Crystal  Symmetry  Functional  Remark  Result
Mo2AlC  R-3m  DFT-PBEsol  -  elastic constant C44 -10.89 GPa
Co6ZnGaSn4  P6/mmm  DFT-r2SCAN  doubtful  elastic constant C44 56.37 GPa; Poisson's ratio (Hill average) 0.285; longitudinal speed of sound in a polycrystal 4.936 km/s; transverse speed of sound in a polycrystal 2.707 km/s; elastic Debye temperature 353.4 K
Al2AsP  R3m  PET-OMat-S (machine-learned potential)  -  elastic constant C44 37.42 GPa; Poisson's ratio (Hill average) 0.259; Vickers hardness (empirical estimate) 6.415 GPa; longitudinal speed of sound in a polycrystal 6.606 km/s; transverse speed of sound in a polycrystal 3.767 km/s; elastic Debye temperature 443.7 K
TaIrPdNi  I-4m2  MACE-MPA-0 (machine-learned potential)  -  elastic constant C44 125.7 GPa; Poisson's ratio (Hill average) 0.314; longitudinal speed of sound in a polycrystal 4.916 km/s; transverse speed of sound in a polycrystal 2.562 km/s; elastic Debye temperature 350.6 K
TiPdB  P-3m1  MACE-MPA-0 (machine-learned potential)  -  elastic constant C44 35.83 GPa; Poisson's ratio (Hill average) 0.289; longitudinal speed of sound in a polycrystal 5.056 km/s; transverse speed of sound in a polycrystal 2.753 km/s; elastic Debye temperature 395.6 K
Sr2ZnAgP2  P-6m2  PET-OMat-S (machine-learned potential)  -  elastic constant C44 27.92 GPa; Poisson's ratio (Hill average) 0.290; longitudinal speed of sound in a polycrystal 4.257 km/s; transverse speed of sound in a polycrystal 2.314 km/s; elastic Debye temperature 268.5 K
BaSc3Al8  P3m1  PET-OMat-S (machine-learned potential)  -  elastic constant C44 49.73 GPa; Poisson's ratio (Hill average) 0.217; longitudinal speed of sound in a polycrystal 6.115 km/s; transverse speed of sound in a polycrystal 3.676 km/s; elastic Debye temperature 444.4 K
TaCu2Al  P4/mmm  SevenNet-l3i5 (machine-learned potential)  -  elastic constant C44 64.24 GPa; Poisson's ratio (Hill average) 0.355; longitudinal speed of sound in a polycrystal 4.752 km/s; transverse speed of sound in a polycrystal 2.256 km/s; elastic Debye temperature 312.2 K